First-principles data

Q: What does DFT-r2SCAN give for Gd2W3O12 (Pbcn) (remark: without LO-TO splitting)?
A: The highest optical phonon frequency at Γ is 1013 1/cm.